Computed values

r²SCAN with HSE06 band edges gives a Ca vacancy defect (VCa) in MgCa2O3 (P-3m1) a (1-/2-) charge transition level above the VBM of 1.55 eV and a (1-/2-) charge transition level below the CBM of 4.18 eV.
HSE predicts that P on the N site (PN) in hexagonal gallium mononitride has a (1+/0) charge transition level above the VBM of 0.16 eV and a (1+/0) charge transition level below the CBM of 3.04 eV.
HSE predicts that Mg on the Y site (MgY) in NaYPO4F (C2/m) (remark: further charges may be stable) has a (0/1-) charge transition level above the VBM of 0.88 eV and a (0/1-) charge transition level below the CBM of 6.64 eV.
HSE predicts that Li on the Zn site (LiZn) in Zn2Cu2Ca3As4 (P-3m1) has a (0/1-) charge transition level above the VBM of 0.00 eV and a (0/1-) charge transition level below the CBM of 0.67 eV.
DD-RSH-CAM predicts that an Ac-on-Ca antisite (AcCa) in AgAcCaTe3 (P2_1/m) has a (1+/0) charge transition level above the VBM of 1.67 eV and a (1+/0) charge transition level below the CBM of 0.03 eV.
r²SCAN with HSE06 band edges gives an O vacancy defect (VO) in ScInB2O6 (R-3) a (2+/0) charge transition level above the VBM of 2.98 eV, a (2+/0) charge transition level below the CBM of 3.00 eV, a (0/1-) charge transition level above the VBM of 5.29 eV, a (0/1-) charge transition level below the CBM of 0.69 eV, a (1-/2-) charge transition level above the VBM of 5.43 eV and a (1-/2-) charge transition level below the CBM of 0.54 eV.
r²SCAN with HSE06 band edges gives a P vacancy defect (VP) in IrPTe (Pbca) (remark: further charges may be stable) a (1+/0) charge transition level above the VBM of 0.96 eV and a (1+/0) charge transition level below the CBM of 0.57 eV.
HSE gives a native S interstitial (S_i) in Hg3MgS4 (P-43m) (remark: further charges may be stable) a (4+/2+) charge transition level above the VBM of 0.29 eV, a (4+/2+) charge transition level below the CBM of 1.08 eV, a (2+/0) charge transition level above the VBM of 0.78 eV and a (2+/0) charge transition level below the CBM of 0.59 eV.